{"compound": "Co3Pd5", "space_group": "P4/mmm, No. 123", "system": "-1.5% biaxial strain in the (001) plane", "method": "r2SCAN", "net magnetization [μ_B/atom]": 0.97}
{"compound": "CrGa", "space_group": "Pm-3m", "method": "HSEsol", "net magnetization [μ_B/atom]": 0.00}
{"compound": "VCu3", "space_group": "P63/mmc", "method": "PBEsol", "net magnetization [μ_B/atom]": 0.00}
{"compound": "KS6U2", "space_group": "Immm, No. 71", "method": "HSE06", "remark": "doubtful: the k-mesh, or the interpolation on it, may be too coarse", "net magnetization [μ_B/atom]": 0.38}
{"compound": "ordered VPtSe2.5Te1.5", "space_group": "P3m1, No. 156", "system": "on the lattice of Ta2Pt2Se5Te3", "method": "optB88-vdW", "net magnetization [μ_B/atom]": 0.20}
{"compound": "AgCoCu4Sn2", "space_group": "Pmm2, No. 25", "method": "PBEsol", "net magnetization [μ_B/atom]": 0.07}
{"compound": "B3Fe2", "space_group": "Cmcm, No. 63", "method": "r2SCAN", "net magnetization [μ_B/atom]": 0.82}
{"compound": "Cs3RbRhO4", "space_group": "Cm", "system": "+1.8% shear strain between [010] and [100]", "method": "r2SCAN", "net magnetization [μ_B/atom]": 0.33}
{"compound": "FeLaSe3", "space_group": "Pnma, No. 62", "system": "spins alternating (010) planes", "method": "PBEsol", "net magnetization [μ_B/atom]": 0.00}
{"compound": "ClCrS", "space_group": "P3m1, No. 156", "method": "LDA", "net magnetization [μ_B/atom]": 1.00}
{"compound": "Fe2Co2Ni3", "space_group": "Cmmm", "method": "r²SCAN+rVV10", "net magnetization [μ_B/atom]": 1.62}
{"compound": "hexagonal Fe3Ge", "method": "HSE06", "net magnetization [μ_B/atom]": 2.21, "observed": "saturation moment per atom = 1.43 μB (Ni3Sn type)"}